First-principles data

| Formula | Symmetry | Case | Theory | Remark | Result | lab value |
|---|---|---|---|---|---|---|
| BaCrO<sub>4</sub> | I4<sub>1</sub>/a, #88 | at 10 GPa | PBEsol | - | hole effective mass (harmonic mean over directions) 1.867 m₀ | - |
| C<sub>18</sub>H<sub>10</sub>Cl<sub>2</sub>O<sub>2</sub>S<sub>2</sub> | P-1, #2 | - | r²SCAN+D3(BJ) | doubtful | hole effective mass (harmonic mean over directions) 5.841 m₀ | - |
| LiCa<sub>2</sub>AgCl<sub>6</sub> | R3, #146 | +2% biaxial strain in the (0001) plane | AM05 | - | hole effective mass (harmonic mean over directions) 3.260 m₀; strain energy 2.472 meV/atom; ⟨σ<sub>∥</sub>⟩ (tension positive) 0.815 GPa | - |
| BaAlInPo<sub>4</sub> | P4<sub>2</sub>22, #93 | - | LDA | - | hole effective mass (harmonic mean over directions) 0.195 m₀ | - |
| Ag<sub>2</sub>SiO<sub>3</sub> | P2<sub>1</sub>2<sub>1</sub>2<sub>1</sub>, #19 | -1.6% uniaxial strain along [010] | PBEsol | - | hole effective mass (harmonic mean over directions) 1.635 m₀; strain energy 0.437 meV/atom; applied uniaxial stress (σ > 0 for tension) -0.538 GPa | - |
| SiO<sub>2</sub> | Cc, #9 | +1.5% biaxial strain in the (001) plane, other dimensions held | HSE06 | doubtful | hole effective mass (harmonic mean over directions) 2.071 m₀ | - |
| CdGa<sub>2</sub>SnAs<sub>4</sub> | I-42m, #121 | - | r²SCAN | doubtful: the gap is so narrow that the bands may be inverted | hole effective mass (harmonic mean over directions) 0.049 m₀ | - |
| InS | P6<sub>3</sub>/mmc, #194 | at 4 GPa | r²SCAN+D3(BJ) | - | hole effective mass (harmonic mean over directions) 0.327 m₀ | - |
| C<sub>6</sub>H<sub>8</sub>N<sub>10</sub>O<sub>10</sub> | P-1, #2 | at 6 GPa | r²SCAN+D3(BJ) | doubtful | hole effective mass (harmonic mean over directions) 2.103 m₀ | - |
| CsAuC<sub>2</sub> | P4<sub>2</sub>/mmc, #131 | - | r²SCAN | - | hole effective mass (harmonic mean over directions) 0.776 m₀; polycrystalline shear modulus in the Voigt-Reuss-Hill approximation 13.00 GPa; VRH Young's modulus 34.13 GPa; elastic modulus C<sub>11</sub> 182.5 GPa; elastic modulus C<sub>12</sub> 3.33 GPa | - |
| Mg2LuSbO6 | C2/m | - | AM05 | doubtful | hole effective mass (harmonic mean over directions) 1.312 m₀ | - |
| C<sub>7</sub>H<sub>10</sub>O<sub>5</sub> | P2<sub>1</sub>, #4 | - | HSE06+D3(BJ) | doubtful | hole effective mass (harmonic mean over directions) 6.801 m₀ | - |
| KInP<sub>2</sub>S<sub>7</sub> | C2, #5 | at 2 GPa | LDA | - | hole effective mass (harmonic mean over directions) 0.960 m₀ | - |
| monoclinic benzene (C<sub>6</sub>H<sub>6</sub>) | P2<sub>1</sub>/c, #14 | +1.5% biaxial strain in the (001) plane | rVV10 | doubtful | hole effective mass (harmonic mean over directions) 2.540 m₀ | - |
| ordered AlP<sub>0.2</sub>Sb<sub>0.8</sub> | R3m, #160 | - | LDA | doubtful: the gap is so narrow that the bands may be inverted | hole effective mass (harmonic mean over directions) 0.193 m₀ | - |
| Cs2CdAsH | P21/m | - | TASK | doubtful | hole effective mass (harmonic mean over directions) 2.932 m₀ | - |
| GeH<sub>3</sub>Cl | Cmc2<sub>1</sub>, #36 | at 2 GPa | rev-vdW-DF2 | doubtful | hole effective mass (harmonic mean over directions) 1.072 m₀ | - |
| ordered Al<sub>0.25</sub>In<sub>0.75</sub>N | Amm2, #38 | - | N12 | - | hole effective mass (harmonic mean over directions) 0.435 m₀ | - |
| ordered ScTa<sub>0.5</sub>Nb<sub>0.5</sub>O<sub>4</sub> | Pnc2, #30 | +2.4% biaxial strain in the (001) plane, other dimensions held | PBEsol | - | hole effective mass (harmonic mean over directions) 2.071 m₀; ⟨σ<sub>∥</sub>⟩ (tension positive) 10.24 GPa | - |
| SnSi<sub>2</sub>O<sub>6</sub> | C222, #21 | at 5 GPa | optB88-vdW | doubtful | hole effective mass (harmonic mean over directions) 1.669 m₀ | - |
| Pb<sub>7</sub>S<sub>3</sub>SeTe<sub>3</sub> | R3m, #160 | - | PBEsol | doubtful: the gap is so narrow that the bands may be inverted | hole effective mass (harmonic mean over directions) 0.135 m₀ | - |
| ordered Hf<sub>0.25</sub>Ti<sub>0.75</sub>O<sub>2</sub> | C222, #21 | - | LAK | doubtful | hole effective mass (harmonic mean over directions) 2.467 m₀ | - |
| BaZrTi2O7 | C2 | - | SCAN+rVV10 | doubtful | hole effective mass (harmonic mean over directions) 2.199 m₀ | - |
| ordered W<sub>0.5</sub>Mo<sub>0.5</sub>S<sub>0.25</sub>Se<sub>1.75</sub> | P3m1, #156 | +1% biaxial strain in the (0001) plane | PBEsol | - | hole effective mass (harmonic mean over directions) 1.027 m₀ | - |
| Hf3ZrS8 | R-3m | - | GLLB-SC | - | hole effective mass (harmonic mean over directions) 0.434 m₀ | - |
| C<sub>4</sub>H<sub>6</sub>N<sub>4</sub>O<sub>3</sub>S<sub>2</sub> | P-1, #2 | at 2 GPa | r²SCAN+D3(BJ) | doubtful: the cell isn't fully relaxed | hole effective mass (harmonic mean over directions) 4.910 m₀ | - |
| ScIn3S6 | R-3 | +0.5% biaxial strain in the (10-10) plane | PBEsol | doubtful | hole effective mass (harmonic mean over directions) 0.864 m₀ | - |
| Ruddlesden–Popper Ba<sub>3</sub>Hf<sub>2</sub>S<sub>7</sub> | I4/mmm, #139 | +2.4% shear strain between [110] and [001] | MS1 | - | hole effective mass (harmonic mean over directions) 0.834 m₀ | - |
| ordered In<sub>0.25</sub>Al<sub>0.75</sub>P<sub>0.75</sub>Sb<sub>0.25</sub> | Pmm2, #25 | +2% uniaxial strain along [001] | LDA | doubtful | hole effective mass (harmonic mean over directions) 0.234 m₀ | - |
| Na<sub>2</sub>PtC<sub>6</sub>N<sub>6</sub> | P-31m, #162 | - | PBEsol | doubtful | hole effective mass (harmonic mean over directions) 3.428 m₀ | - |
| zinc-blende CdSe | - | +2.25% uniaxial strain along [111] | GLLB-SC | - | hole effective mass (harmonic mean over directions) 0.243 m₀ | unstrained CdSe (P63mc): hole mass = 0.6 m_e (density-of-states) |
| TlCaSbCl<sub>6</sub> | P312, #149 | - | MS2 | - | hole effective mass (harmonic mean over directions) 1.667 m₀ | - |